DFT results

According to r2SCAN meta-GGA, a Zn atom (bonded to 5 O; 3.56 Å from the defect) at an O vacancy holding one H (charge +1; as H on metal; the missing O was bonded to 2 In and 2 Zn; nearest metals In at 1.9 Å, Zn at 1.9 Å, In at 2.4 Å, Zn at 2.4 Å and Zn at 3.7 Å) in amorphous indium gallium zinc oxide with an atomic ratio of In:Ga:Zn = 2:1:3 (remark: such values missed their lab check; a learned potential made the glass) has a ⁶⁷Zn quadrupole coupling constant (C_Q) of 14.3 MHz and an EFG asymmetry parameter η of 0.64. According to r2SCAN meta-GGA, interstitial F at the Σ5 (210)[001] symmetric tilt grain boundary in CsCl-type NiAl (1.36 solute atoms per nm²) (remark: not checked against measurements) has an E<sub>seg</sub> (best site, relative to the matching site in bulk NiAl, negative if bound) of -2.04 eV. According to RPBE on r2SCAN geometries, Ti on W's site in WN [Pm-3m] (rich limits set by the pure elements or spontaneous vacancies, ignoring other compounds) (remark: not checked against measurements) has a dissolution energy of Ti from bulk Ti (W-rich) of -1.35 eV and a dissolution energy of Ti from bulk Ti (N-rich) of -1.82 eV. According to ωB97X-D3(BJ), gaseous IrH2Cl⁺ (doublet, cation of: chlorodihydridoiridium) has a ZPE of 0.462 eV. According to r2SCAN meta-GGA, an O atom (bonded to 2 Ga and 1 Zn at 1.81 to 2.04 Å) in amorphous indium gallium zinc oxide with an atomic ratio of In:Ga:Zn = 1:3:2 (quenched structure 5, no defects) (remark: such values missed their lab check; a learned potential made the glass) has a nuclear quadrupole coupling constant C_Q of ¹⁷O of -4.87 MHz and an EFG asymmetry parameter η of 0.69. At the r2SCAN meta-GGA level, a Zn atom (bonded to 4 O; 2.46 Å from the defect) at interstitial H (charge -1; as H on metal; nearest metals Zn at 1.6 Å, Zn at 2.0 Å, Zn at 2.5 Å, Zn at 2.7 Å and Zn at 3.1 Å) in amorphous indium gallium zinc oxide with an atomic ratio of In:Ga:Zn = 1:1:4 (remark: not checked against measurements; a learned potential made the glass; usually not the lowest form at this charge; without the cell's charged background, about 0.2 eV higher per unit of positive charge; with the core hole its sign may differ) shows a Zn 1s binding energy shift in the initial-state approximation, relative to the Zn mean in the pristine film of -0.01 eV and an initial-state contribution to the Zn 1s binding energy shift, referenced to the same atom with no defect present of -0.14 eV. At the r2SCAN+rVV10 level, CH2 adsorbed on hydroxylated α-Al2O3(0001), with 15.3 bridging OH per nm² (coverage 0.73 per nm², reacted: CH3 (with H from the surface, on O)) (remark: not checked against measurements; other products may be lower) shows an adsorption energy of the reacted state relative to the gas-phase molecule (negative if exothermic) of -3.82 eV. At the PBE0-D3(BJ) on r2SCAN+rVV10 geometries level, one CO molecule in SiO<sub>2</sub> glass of ordinary density modelled by the bond-switching method (one supercell's bottleneck, ring window of 10 Si + 10 O atoms, centered 2.5 Å from the nearest atom of the guest-free host, minimum contact distance d(O–O) = 2.68 Å) (remark: not checked against measurements; the glass is a bond-switching model) shows a permeation barrier (highest point on the lowest-barrier path through the glass, relative to the free gas) of 0.28 eV and an energy barrier for diffusion along the easiest path through the glass (highest point minus lowest-energy site) of 0.63 eV. According to LAK + Landauer transport, the rock-salt TaC(001) / hcp Ru(0001) junction (layers listed bottom to top, 3:5 commensurate supercell, up to 2.5% strain, close-packed directions misaligned by 14° between successive crystals) (remark: the same calculation in r2SCAN missed its lab check on sharp joins of pure metals; an idealized interface) has a resistance-area product of 1.05 fΩ m², a mean electron reflection coefficient for incidence from the bottom TaC layer of 43.9 %, a mean electron reflectivity seen from the upper Ru of 69.0 % and a ballistic Landauer conductance per unit area of 0.5356 ×10¹⁵ S/m². According to r2SCAN+rVV10, (2×2)-O/Ru(0001) (1/4 ML O, hcp) with an additional 11.9 Cl nm⁻² adsorbed (surface area of 1.01 nm² per cell) (remark: a rebuilt layer, which a real surface needn't reach; from a provisional projection) has a mean ICOHP of the intact back bonds to O, Ru before the modification (lifted surface Ru bonded to 5 Cl of the added atoms) of -1.94 eV and a mean ICOHP of the intact back bonds to O, Ru after the modification (lifted surface Ru bonded to 5 Cl of the added atoms) of -1.27 eV. At the ωB97X-D3(BJ) level, gaseous ZrF2(NMe2)2 (name: bis(dimethylamido)difluorozirconium) shows an angle N-Zr-N of 106 °. According to scalar-relativistic LDA, an isolated pair of neutral S and Ag atoms (lowest electronic state found, relative to the separate atoms) (remark: not checked against measurements) has an interatomic potential energy U(r) at r = 2 Å of -2.724 eV and an interatomic potential energy U(r) at r = 2.2 Å of -3.094 eV. At the rev-vdW-DF2 on r2SCAN+rVV10 geometries level, one W adatom on unsupported graphene with one missing C atom, under 6% biaxial tension (remark: the same calculation in r2SCAN+rVV10 missed its lab check) shows an adsorption energy at the most stable site, relative to the isolated atom (positive = bound) of 10.30 eV, an E<sub>TS</sub> − E<sub>free</sub> atom for penetration through the sheet of -8.59 eV, an energy at the most stable site relative to an adatom on the pristine sheet of -8.67 eV and a saddle-point energy for permeation through the sheet, relative to an adatom on the pristine sheet of -6.96 eV. According to LAK on r2SCAN geometries, an In atom (bonded to 5 O; to 6 O without the defect; 2.49 Å from the defect) at interstitial H (charge -1; as a hydroxyl; nearest metals In at 2.4 Å, Zn at 2.5 Å, In at 2.5 Å, In at 2.8 Å and In at 2.9 Å) in amorphous indium gallium zinc oxide with an atomic ratio of In:Ga:Zn = 4:1:1 (remark: such values missed their lab check, which had only other elements; a learned potential made the glass; metals trap two of the electrons, and in HSE06 such forms are almost never as stable as charge +1; includes a lasting rearrangement of the glass; the sign means little, as η is near 1) has a ¹¹⁵In quadrupole coupling C_Q (eQV_zz/h) of -184 MHz. According to r2SCAN ΔSCF on r2SCAN+rVV10 geometries, a Cl atom (no bond to the surface; accepting 2 H bonds from O) of reacted SiMe3Cl (split into C3H9Si (on O) and Cl (with no bond to the surface)) on (2×1)-reconstructed Ge(100) surface with one Ge–OH and one Ge–H per dimer, all Ge–OH on the same side of the row (surface concentration Γ = 0.78 nm⁻²) (remark: not checked against measurements; other products may be lower) has a ΔE<sub>B</sub>(Cl 2p3/2) vs. Si-bound Cl in SiMe3Cl(g) of -3.03 eV, an initial-state part of the Cl 2p3/2 shift (relative to Cl bonded to Si in gaseous SiMe3Cl) of -0.97 eV and a final-state (screening) part of the Cl 2p3/2 shift (relative to Cl bonded to Si in gaseous SiMe3Cl) of -2.06 eV. At the r2SCAN+rVV10 level, the etch step *IrCl2 + *Cl → IrCl3(g) (the Ir is an adatom, and takes Cl from the terrace) on Ir(111) with a terrace Cl coverage of 3.9 nm⁻² (surface area of 1.02 nm² per cell) (remark: not checked against measurements) shows a reaction energy to the adsorbed products, before desorption of -0.10 eV.